Simulation summary

crystal & system & theory & remark & result \\
\hline
α-cristobalite SiO$_{2}$(101) surface with 4.9 F atoms per nm² & C atom (bonded to 3 H and C; C-C 1.53 Å; one of 3 alike) of intact adsorbed Hf(NEtMe)4, θ = 0.61 nm⁻² & PBEsol ΔSCF on r2SCAN+rVV10 geometries & not checked against measurements & core-level C 1s binding-energy shift (relative to C bonded to 3 H and C in gaseous Hf(NEtMe)4) 0.51 eV \\
OH-terminated m-HfO$_{2}$(-111) (terminal OH: 2.3 nm⁻², bridging OH: 2.3 nm⁻²) & C atom (in C7H12NOZr; bonded to H, 2 C and Zr; one of 5 alike) of the adsorbed product of the step O-Zr(C5H5)(NMe2)2* + H2O → O-Zr(C5H5)(NMe2)(OH)* + HNMe2 (earlier: ZrCp(NMe2)3 binds at O-H and loses NMe2 as HNMe2), θ = 0.76 nm⁻² & r2SCAN ΔSCF on r2SCAN+rVV10 geometries & not checked against measurements; the product may have lower forms & core-level C 1s binding-energy shift (relative to C bonded to H, 2 C and Zr in gaseous ZrCp(NMe2)3) 0.04 eV; initial-state part of the C 1s shift (relative to C bonded to H, 2 C and Zr in gaseous ZrCp(NMe2)3) 0.82 eV; final-state (screening) part of the C 1s shift (relative to C bonded to H, 2 C and Zr in gaseous ZrCp(NMe2)3) -0.78 eV \\
amorphous Al2O3 with 7.2 OH per nm² & C atom (bonded to 2 H, N and C) of intact adsorbed (3-aminopropyl)triethoxysilane, coverage 0.45 per nm² & r2SCAN ΔSCF on r2SCAN+rVV10 geometries & not checked against measurements; one small patch, and a learned potential made the glass; the surface is metastable, as it has a lower form & core-level C 1s binding-energy shift (relative to C bonded to 2 H, N and C in gaseous APTES) 0.30 eV; initial-state part of the C 1s shift (relative to C bonded to 2 H, N and C in gaseous APTES) 1.09 eV; final-state (screening) part of the C 1s shift (relative to C bonded to 2 H, N and C in gaseous APTES) -0.79 eV \\